Computed values

formula, case, method, remark, result
solid C3H9B3Cl3N3 (SMILES CN1B(Cl)N(C)B(Cl)N(C)B1Cl), "molecular solid crystallizing in P-1, primitive cell containing 4 formula units", r2SCAN+rVV10//rev-vdW-DF2, the same calculation in rev-vdW-DF2 missed its lab check on differences between like compounds, electronic sublimation energy (no vibrational corrections) 102.5 kJ mol⁻¹; enthalpy of sublimation at 298 K 98.1 kJ mol⁻¹
solid Hf(C8H14NO2)2(OiPr)2 (C8H14NO2 has SMILES CCN(CC)C(=O)C=C(C)[O-]), "molecular crystal, sp. gr. P21/c, Z(primitive) = 4, assumed isotypic with the Zr analogue", rev-vdW-DF2, this method missed its lab check on differences between like compounds; this functional's sublimation energies depend on the pseudopotentials, "electronic sublimation energy (no vibrational corrections) 181.0 kJ mol⁻¹; enthalpy of sublimation at 298 K, estimated as the static sublimation energy minus 2RT 176.0 kJ mol⁻¹; static sublimation energy without molecular relaxation 196.5 kJ mol⁻¹; ΔE_intra (crystal conformation → relaxed gas-phase conformation) -15.5 kJ mol⁻¹"
solid Zr(C8H14NO2)2(OiPr)2 (C8H14NO2 has SMILES CCN(CC)C(=O)C=C(C)[O-]), "molecular solid crystallizing in P21/c, primitive cell containing 4 formula units", r2SCAN-D4//rev-vdW-DF2, the same calculation in rev-vdW-DF2 missed its lab check on differences between like compounds, "electronic sublimation energy (no vibrational corrections) 161.3 kJ mol⁻¹; enthalpy of sublimation at 298 K, estimated as the static sublimation energy minus 2RT 156.4 kJ mol⁻¹; D4 term of the sublimation energy excluding zero-point and thermal effects 96.0 kJ mol⁻¹"
sublimation In2(OtBu)6(s) → In2(OtBu)6(g), "molecular crystal, space group P-1, 1 formula unit per primitive cell, an ordered model of a disordered crystal", r2SCAN+rVV10//rev-vdW-DF2, the same calculation in rev-vdW-DF2 missed its lab check on differences between like compounds, electronic sublimation energy (no vibrational corrections) 150.7 kJ mol⁻¹; enthalpy of sublimation at 298 K 147.2 kJ mol⁻¹
conversion 2 ZnCl2 (solid) → Zn2Cl4 (gas), "framework structure, space group P21/c, 12 formula units per primitive cell", rev-vdW-DF2, this method missed its lab check on differences between like compounds; this functional's sublimation energies depend on the pseudopotentials, electronic sublimation energy (no vibrational corrections) 189.2 kJ mol⁻¹; enthalpy of sublimation at 298 K 184.3 kJ mol⁻¹
the sublimation 1/2 Zn2(C9H18NO)2(Et)2(s) → ZnC11H23NO(g) (C9H18NO has SMILES CC1(C)CCCC(C)(C)N1[O-]), "molecular crystal, space group C2/c, 2 formula units per primitive cell", PBE0-D4//rev-vdW-DF2, the same calculation in rev-vdW-DF2 missed its lab check on differences between like compounds, "electronic sublimation energy (no vibrational corrections) 123.6 kJ mol⁻¹; enthalpy of sublimation at 298 K, estimated as the static sublimation energy minus 2RT 118.6 kJ mol⁻¹"
sublimation reaction 1/2 Co2(CO)8(s) = CoC4O4(g), "molecular solid crystallizing in P21/m, primitive cell containing 4 formula units", rev-vdW-DF2, this method missed its lab check on differences between like compounds; this functional's sublimation energies depend on the pseudopotentials, electronic sublimation energy (no vibrational corrections) 135.1 kJ mol⁻¹; enthalpy of sublimation at 298 K 128.1 kJ mol⁻¹
sublimation Ga2(C4H7O2)2(Et)4(s) → Ga2(C4H7O2)2(Et)4(g) (C4H7O2 has SMILES CC(=O)C(C)[O-]), "molecular crystal, P-1, Z = 2 per primitive cell, hypothetical packing taken from the Al analogue, ordered model of a disordered structure", PBE0-D4//rev-vdW-DF2, the same calculation in rev-vdW-DF2 missed its lab check on differences between like compounds, "electronic sublimation energy (no vibrational corrections) 122.6 kJ mol⁻¹; enthalpy of sublimation at 298 K, estimated as the static sublimation energy minus 2RT 117.6 kJ mol⁻¹; D4 term of the sublimation energy excluding zero-point and thermal effects 122.5 kJ mol⁻¹"
solid C3H9Cl3N2Si (SMILES CN(C)N(C)[Si](Cl)(Cl)Cl), "molecular crystal, space group P21/c, 4 formula units per primitive cell", rev-vdW-DF2, this method missed its lab check on differences between like compounds; this functional's sublimation energies depend on the pseudopotentials, electronic sublimation energy (no vibrational corrections) 81.8 kJ mol⁻¹; enthalpy of sublimation at 298 K 76.8 kJ mol⁻¹; static sublimation energy without molecular relaxation 82.9 kJ mol⁻¹; ΔE_intra (crystal conformation → relaxed gas-phase conformation) -1.0 kJ mol⁻¹
solid W(C5Me5)(CF3)(CO)3 (CF3 has SMILES F[C-](F)F), "molecular crystal, space group Pna21, 4 formula units per primitive cell", PBE0-D4//rev-vdW-DF2, the same calculation in rev-vdW-DF2 missed its lab check on differences between like compounds, "electronic sublimation energy (no vibrational corrections) 100.4 kJ mol⁻¹; enthalpy of sublimation at 298 K, estimated as the static sublimation energy minus 2RT 95.5 kJ mol⁻¹; D4 term of the sublimation energy excluding zero-point and thermal effects 94.3 kJ mol⁻¹"
solid Al(C7H11N2)(Me)2 (C7H11N2 has SMILES CN(C)Cc1ccc[n-]1), "molecular solid crystallizing in P21/c, primitive cell containing 4 formula units", PBE0-D4//rev-vdW-DF2, the same calculation in rev-vdW-DF2 missed its lab check on differences between like compounds, "electronic sublimation energy (no vibrational corrections) 90.7 kJ mol⁻¹; enthalpy of sublimation at 298 K, estimated as the static sublimation energy minus 2RT 85.7 kJ mol⁻¹; D4 term of the sublimation energy excluding zero-point and thermal effects 81.4 kJ mol⁻¹"
sublimation 1/2 Ga2(C6H9F3NO)2(Me)4(s) → GaC8F3H15NO(g) (C6H9F3NO has SMILES CC(C)(C)N=C([O-])C(F)(F)F), "molecular crystal, P21/c, Z = 2 per primitive cell, hypothetical packing taken from the Al analogue, ordered model of a disordered structure", PBE0-D4//rev-vdW-DF2, the same calculation in rev-vdW-DF2 missed its lab check on differences between like compounds, "electronic sublimation energy (no vibrational corrections) 79.2 kJ mol⁻¹; enthalpy of sublimation at 298 K, estimated as the static sublimation energy minus 2RT 74.2 kJ mol⁻¹"
the sublimation Ga2(C6H14NO)2(tBu)4(s) → Ga2(C6H14NO)2(tBu)4(g) (C6H14NO has SMILES CC(C)(C)NCC[O-]), "molecular crystal, space group P21/c, 2 formula units per primitive cell", r2SCAN+rVV10//rev-vdW-DF2, the same calculation in rev-vdW-DF2 missed its lab check on differences between like compounds, "electronic sublimation energy (no vibrational corrections) 167.8 kJ mol⁻¹; enthalpy of sublimation at 298 K, estimated as the static sublimation energy minus 2RT 162.8 kJ mol⁻¹"
solid Al(acac)3, "molecular crystal, space group P21/c, 4 formula units per primitive cell", rev-vdW-DF2, this method missed its lab check on differences between like compounds; this functional's sublimation energies depend on the pseudopotentials, electronic sublimation energy (no vibrational corrections) 140.7 kJ mol⁻¹; enthalpy of sublimation at 298 K 135.7 kJ mol⁻¹; static sublimation energy without molecular relaxation 149.4 kJ mol⁻¹; ΔE_intra (crystal conformation → relaxed gas-phase conformation) -8.6 kJ mol⁻¹
sublimation Cu3(C5H7N2)3(s) → Cu3(C5H7N2)3(g) (C5H7N2 has SMILES Cc1cc(C)[n-]n1), "molecular solid crystallizing in P-1, primitive cell containing 2 formula units", PBE0-D4//rev-vdW-DF2, the same calculation in rev-vdW-DF2 missed its lab check on differences between like compounds, "electronic sublimation energy (no vibrational corrections) 184.9 kJ mol⁻¹; enthalpy of sublimation at 298 K, estimated as the static sublimation energy minus 2RT 179.9 kJ mol⁻¹; D4 term of the sublimation energy excluding zero-point and thermal effects 194.5 kJ mol⁻¹"
solid Zr(C9H20N3)2Cl2 (C9H20N3 has SMILES CCN=C([N-]C(C)(C)C)N(C)C), "molecular solid, space group P21/c, 4 f.u. per primitive cell, ordered approximation to the disordered crystal", r2SCAN-D4//rev-vdW-DF2, the same calculation in rev-vdW-DF2 missed its lab check on differences between like compounds, "electronic sublimation energy (no vibrational corrections) 142.6 kJ mol⁻¹; enthalpy of sublimation at 298 K, estimated as the static sublimation energy minus 2RT 137.7 kJ mol⁻¹; D4 term of the sublimation energy excluding zero-point and thermal effects 86.2 kJ mol⁻¹"